Computed values

formula & space group & method & remark & result \\
\hline
C₁₄H₈N₂ & #4 & PBEsol+D3(BJ) & doubtful: this method may have relaxed the cell to another structure than the given one & hole mass (harmonic mean over directions) 3.055 m_e \\
PdAgZnAl & #129 & BEEF-vdW & - & density of states within about 0.4 eV of the Fermi level 0.264 states/eV per atom \\